First-principles data

rearranged form of bare monoclinic HfO2(001), then modified (O replaced by S: 11.4 per nm²), recoil ejection of HfS from the surface, kick along the outward normal to the group HfS as a whole with ligands that it shared with its neighbours, which has 2 Hf-O, 4 Hf-S and 2 S-Hf bonds to the surface and whose Hf lies 1.36 Å below the highest atom, 1.06 nm² cell at 0 K / r²SCAN (remark: on a coarse k-mesh that may miss the band edges) / calculated pre-recoil slab bandgap 2.19 eV
hydrogen-terminated GaN(000-1) surface, reaction NH2(g) + H* → NH3(g) (abstraction by a radical) at a surface N atom, 75% H coverage of the top-layer atoms, lateral cell area 1.05 nm² / transition-state theory on RPBE//r2SCAN+rVV10 (remark: r2SCAN+rVV10 missed its lab check on barriers) / log10 of the gas-surface reaction rate in s⁻¹ per free site at a reactant gas pressure of 1 Torr and 700 °C 2.7 / log10 of the gas-surface reaction rate in s⁻¹ per free site at a reactant gas pressure of 1 Torr and 900 °C 2.9 / log10 of the gas-surface reaction rate in s⁻¹ per free site at a reactant gas pressure of 1 Torr and 1100 °C 3.0
amorphous gallium-zinc oxide (1:1 Ga:Zn), O atom (bonded to 1 Ga and 2 Zn; 2.79 Å from the defect) at an O vacancy (charge 0; the missing O was bonded to 1 Ga and 2 Zn; nearest metals Zn at 1.4 Å, Ga at 1.7 Å, Zn at 1.9 Å, Ga at 3.1 Å and Ga at 3.4 Å) / HSE06 on r2SCAN geometries (remark: such values missed their lab check; a learned potential made the glass) / nuclear quadrupole coupling constant C_Q of ¹⁷O 4.34 MHz
amorphous In-Ga oxide (In:Ga = 1:2), In atom (bonded to 6 O; to 5 O without the defect; 3.89 Å from the defect) at an O vacancy (charge +2; the missing O was bonded to 3 In and 1 Ga; nearest metals In at 2.3 Å, In at 2.3 Å, Ga at 2.5 Å, In at 2.9 Å and Ga at 3.6 Å) / HSE06 on r2SCAN geometries (remark: such values missed their lab check, which had only other elements; a learned potential made the glass; includes a lasting rearrangement of the glass) / ¹¹⁵In nuclear quadrupole coupling constant (C_Q) 229 MHz
P replacing Al at the coincidence interface between RuAl(110) and Ti(0001), solute on the most open Al site, 1.26 nm² per solute atom, 10:18 surface-cell match, 5.3° rotation, Ti strain -2.2% and -4.2% / r²SCAN (remark: not checked against measurements; an idealized interface, with no sites tried inside the Ti) / segregation energy relative to a substitutional site in bulk RuAl (negative = favorable segregation) -0.10 eV
Al3Sc (Pm-3m, cubic), vacancy-mediated beryllium diffusion, Al sublattice, paired with V_Al, rich limits at the elemental references or the onset of spontaneous vacancy formation, other compounds not considered / RPBE on r2SCAN geometries (remark: the same calculation in r2SCAN missed its lab check; diffusion in real samples may be far faster) / activation energy for diffusion including vacancy formation in the aluminum-rich limit 2.36 eV / activation energy for diffusion including vacancy formation in the scandium-rich limit 1.78 eV
amorphous indium-gallium oxide (3:1 In:Ga), Ga atom (bonded to 5 O at 1.90 to 2.07 Å), pristine, quenched model 8 / r2SCAN with semicore states (remark: such values missed their lab check; a learned potential made the glass) / gallium-71 quadrupolar coupling C_Q -13.6 MHz
non-crystalline SiO2 bearing 4.1 surface OH groups per nm², reaction O-H* + O-Sn(iPr)(NMe2)2* → (O)2Sn(iPr)(NMe2)* + HNMe2 (later ligand exchange; following O-H* + Sn(iPr)(NMe2)3 → O-Sn(iPr)(NMe2)2* + HNMe2; the grafted Sn is bonded to one O of the surface), 1.45 nm² surface cell / HSE06-D3(BJ)//r2SCAN+rVV10 with a CCSD(T) cluster correction (remark: not checked against measurements; may be largely strain; one patch of a glass that a learned potential made) / energy of the separated products relative to the initial state 0.52 eV / ΔE_rxn to the adsorbed products, prior to product desorption -0.22 eV / desorption energy E_des of the gaseous product 0.74 eV
aqueous-phase [Ru(C2H4NO2)(OH)3(H2O)], octahedral, triplet, ligand bound by 1 amine N and 1 carboxyl O; ligand, in any protonation state: glycinate / ωB97M-V/SMD//B3LYP-D4 with no outer waters / WBI(Ru–O_carboxyl) 0.37 / Wiberg bond index (WBI) for Ru–N(amine) 0.49 / WBI_min(Ru–OH) 0.66 / highest Wiberg bond index (WBI) between Ru and a hydroxide ligand 0.68 / ruthenium–water Wiberg bond order (WBO) 0.27
B-substituted Si3Ge (P-4m2, 0.521% of Si atoms replaced, dopant density 1.9×10²⁰ cm⁻³), ordered alloy, periodic array of neutral dopants, site next to 4 Si, undoped r2SCAN lattice, site symmetry -42m, no SOC / LAK on r2SCAN geometries (remark: not checked against measurements; another form is close in energy, and other methods may prefer it) / depth of the Fermi level below the VBM (pristine host, same hole density, compensating jellium) 0.120 eV
amorphous InGaZnO4 (cooled at 3 K/ps), O atom (neighbours Ga at 1.83 Å (which has 4 O), Zn at 1.88 Å (4 O), Zn at 2.02 Å (4 O)), defect-free, quenched sample 7, 1 eV broadening, energy scale calibrated to ZnO's measured peak / r2SCAN with half a core hole (remark: not checked against measurements; a learned potential made the glass) / absolute height of the 1st of 3 peaks in the oxygen K-edge absorption spectrum 1.08 Mb / O K-edge XAS intensity at the top of peak 2 of 3 (as a cross section) 1.06 Mb / O K-edge XANES intensity at the top of peak 3 of 3 (as a cross section) 0.67 Mb
bare Cu(110) substrate, ordered monolayer of the amine C4H11N (R-NH2 → RNH2*, R = butyl), 5.58 molecules/nm², 1 per cell / optB88-vdW on rev-vdW-DF2 geometries (remark: this kind of calculation missed its lab check; such changes were mostly too negative; noisy by about 0.05 eV; a thicker slab binds a little more weakly) / change in work function after coating (Δφ) -2.71 eV